Computed values

Formula	Theory	Volume [Å^3/atom]
rock-salt DySe	DFT (r2SCAN)	25.4